Calculated properties

MgHf4Zr5 (P4/mmm), (110) surface, 8.9 Å film | HSE06 | calculated band gap 0.00 eV
Sc3PdAl3Si2 (P-62m) | MS0 | calculated band gap 0.00 eV
Mg2TaN3 (C2/m), (010) surface, 4.6 Å film | HSE06 | calculated band gap 0.27 eV
AuAgCuIn(11-20) slab (P3m1, no. 156), slab thickness = 6.0 Å | r2SCAN+SOC | calculated band gap 0.00 eV
HgSnS(11-20) slab (P3m1, no. 156), slab thickness = 9.9 Å | HSE06 | calculated band gap 1.48 eV
scheelite-type CsTcO4 (I4_1/a, no. 88) | HSE06 | calculated band gap 5.31 eV
La2YBiTe2 (C2, no. 5) | HSE06 | calculated band gap 0.00 eV
In4Ga2Te3Se3 (Cm), sheet, 1 layer | HSE06+D3 | calculated band gap 1.89 eV
Sc2SbSe(10-10) slab (R-3m, no. 166), slab thickness = 10.2 Å | EV93 | calculated band gap 0.00 eV
Hf2Zr2FeNiAs2 (Pm, no. 6) | HSE06 | calculated band gap 0.00 eV
NbRuCu (I4mm) | HSE06 | calculated band gap 0.00 eV
LaBiO3(100) slab (Pnma, no. 62), slab thickness = 6.5 Å | HSE06 | calculated band gap 3.51 eV